Calculated properties

Task: estimate the HISS result for Pd4Se2Te5S (space group P1).
Answer: theoretical energy band gap 0.00 eV

Task: estimate the BLYP result for Pt₅PdB₄ (space group C2).
Answer: theoretical energy band gap 0.00 eV

Q: What does HISS give for the (001) surface of Nb₁₀Ti (space group C2/m) (6.2 Å thick)?
A: The theoretical energy band gap is 0.00 eV.

Task: estimate the HSE06 result for BaCuPS4 (space group I-4).
Answer: theoretical energy band gap 3.39 eV

Q: What does HSE06 give for a (100)-oriented film of NiRb₂Sb₂ (~7 Å thick, indexed on the ordered crystal's axes, outermost Sb replaced by P)?
A: The theoretical energy band gap is 1.50 eV.

Task: estimate the HSE06 result for the (010) surface of GaRhY (space group Pnma) (6.4 Å thick).
Answer: theoretical energy band gap 0.00 eV

Task: estimate the r2SCAN result for MoFe2Al (space group Fm-3m) (remark: not the ground state).
Answer: theoretical energy band gap 0.00 eV

Q: What does HISS give for an isolated sheet of Bi₃SbS₂Te₄ (space group Pm) (1L nanosheet)?
A: The theoretical energy band gap is 1.19 eV.

Task: estimate the MN12-SX result for AlKSe₂ (space group C2/c).
Answer: theoretical energy band gap 3.35 eV

Q: What does LDA give for the (101̄0) surface of Al₂Ti₆O (space group P3̄m1) (9.9 Å thick)?
A: The theoretical energy band gap is 0.00 eV.

Task: estimate the MGGAC result for Zn₃CdS₂Te₂ (space group P3m1).
Answer: theoretical energy band gap 1.38 eV

Task: estimate the HSE06 result for the (100) surface of IrCaB (space group C2/m) (10.4 Å thick).
Answer: theoretical energy band gap 0.00 eV

Task: estimate the r2SCAN result for the (010) surface of Rh₆ZrSc₅ (space group Cmmm) (6.7 Å thick).
Answer: theoretical energy band gap 0.00 eV

Task: estimate the r2SCAN result for the (11-20) surface of NiCu2Al (space group R3m) (7.9 Å film).
Answer: theoretical energy band gap 0.00 eV

Task: estimate the MS-B86bl result for Sb₂SnTe₄Se (space group P1).
Answer: theoretical energy band gap 0.75 eV

Q: What does HSE06 give for BaInTaO5 (space group C2/c)?
A: The theoretical energy band gap is 4.27 eV.